| Crystal | Case | Functional | Remark | Transition-state energy (relative to the separated reactants) [eV] |
|---|---|---|---|---|
| bare Ru(0001) surface | reaction CoCp(CO)2 → Co(C5H5)(CO)* + CO* (CoCp(CO)2 = dicarbonyl(cyclopentadienyl)cobalt) at a full inhibitor layer of acetylacetone (enol) (bound by Hacac → C5H7O2* + ½ H2; 2.5 per nm²), less one molecule per cell,, 1.57 nm² cell | r²SCAN+rVV10 | not checked against measurements; from a constrained structure, not a true saddle | -2.50 |